RbLaS2 (rubidium lanthanum sulfide) (R-3m), electron carriers / r2SCAN+SOC / Seebeck coefficient S at T = 900 K and doping concentration 1e+18 cm⁻³: -698 μV K⁻¹ / Seebeck coefficient S at T = 900 K and doping concentration 1e+19 cm⁻³: -500 μV K⁻¹ / Seebeck coefficient S at T = 900 K and doping concentration 1e+20 cm⁻³: -304 μV K⁻¹ / Seebeck coefficient S at T = 900 K and doping concentration 1e+21 cm⁻³: -127 μV K⁻¹